Computed values

HISS run on Co2As2O7 (P1), neutral As vacancy (site 1 of 2), 33-atom cell (remark: not the ground state) finished: calculated max. energy gap near EF = 2.584 eV, calculated energy of the lowest unoccupied state relative to the highest occupied state = 2.584 eV, total spin magnetic moment of the cell = 19 μB, largest single-site spin moment (m_max) = 3.199 μB
BEEF-vdW run on ScZrIn (P63/mmc), Pb substituting for In, 1 in 12 (remark: doubtful: the cells may differ in a second way, such as a distortion that only some of them made, so their differences needn't come from the stated change) finished: electronic density of states near the Fermi level (within about 0.4 eV) = 1.200 states/eV per atom